{"compound": "Li₉Ge₂", "space_group": "C2/m", "method": "DFT-PBEsol", "formation energy [eV atom⁻¹]": -0.27}
{"compound": "InRbS₂", "space_group": "I-42d", "method": "DFT-r2SCAN", "formation energy [eV atom⁻¹]": -1.13}
{"compound": "TiCr₃La₃BaO₁₂", "space_group": "Pmmm", "method": "r²SCAN+U", "formation energy [eV atom⁻¹]": -3.23}
{"compound": "Zn2P2Se6", "space_group": "R-3", "method": "r²SCANh", "formation energy [eV atom⁻¹]": -0.42}
{"compound": "LaRhPH", "space_group": "I41md", "method": "DFT-r2SCAN", "formation energy [eV atom⁻¹]": -1.10}
{"compound": "NiTcSb2O6", "space_group": "R3", "method": "DFT-r2SCAN", "formation energy [eV atom⁻¹]": -1.41}
{"compound": "Mg₃LiS₂Br₃", "space_group": "P3m1", "method": "r²SCAN+rVV10", "formation energy [eV atom⁻¹]": -1.63}
{"compound": "Sc2PtIn", "space_group": "P4/mmm", "method": "DFT-r2SCAN", "formation energy [eV atom⁻¹]": -0.92}
{"compound": "MnGdCl", "space_group": "P6₃/mmc", "method": "DFT-PBE", "formation energy [eV atom⁻¹]": -1.05}
{"compound": "MgZn2P2", "space_group": "P-3m1", "method": "r²SCAN+rVV10", "formation energy [eV atom⁻¹]": -0.48}
{"compound": "MoPoCl₂", "space_group": "Cm", "method": "r²SCAN+U+rVV10", "formation energy [eV atom⁻¹]": -0.77}
{"compound": "KIrPtSb2", "space_group": "P4/nmm", "method": "DFT-r2SCAN", "formation energy [eV atom⁻¹]": -0.39}
{"compound": "Ga₃Ni₅Tb₄", "space_group": "Pm", "method": "DFT-PBE", "formation energy [eV atom⁻¹]": -0.56}
{"compound": "CsBa2Ta3O10", "space_group": "P4/mmm", "method": "DFT-PBE", "formation energy [eV atom⁻¹]": -2.90}
{"compound": "Sr₂NH", "space_group": "R-3m", "method": "DFT-PBE", "formation energy [eV atom⁻¹]": -0.61}
{"compound": "ReCrMoB₆", "space_group": "P3m1", "system": "treated as non-magnetic", "method": "DFT-r2SCAN", "formation energy [eV atom⁻¹]": -0.40}
{"compound": "KBaTiNbO6", "space_group": "R3m", "method": "DFT-r2SCAN", "formation energy [eV atom⁻¹]": -3.09}
{"compound": "BaCsF₃", "space_group": "R3c", "method": "DFT-HSE06", "formation energy [eV atom⁻¹]": -3.47}
{"compound": "Li₂PdC₂O₆", "space_group": "P-1", "method": "DFT-HSE06", "formation energy [eV atom⁻¹]": -1.54}
{"compound": "NbKO₂S", "space_group": "P4mm", "method": "r²SCAN+rVV10", "formation energy [eV atom⁻¹]": -2.24}
{"compound": "CrCsH₂F₂", "space_group": "R3m", "method": "r²SCAN+rVV10", "formation energy [eV atom⁻¹]": -1.66}
{"compound": "Ni₉MnLa₂", "space_group": "Cmmm", "method": "DFT-r2SCAN", "formation energy [eV atom⁻¹]": -0.24}
{"compound": "BC₆", "space_group": "R-3", "method": "DFT-r2SCAN", "formation energy [eV atom⁻¹]": 0.24}
{"compound": "AuCs₃F₄", "space_group": "Pm-3m", "method": "DFT-r2SCAN", "formation energy [eV atom⁻¹]": -2.08}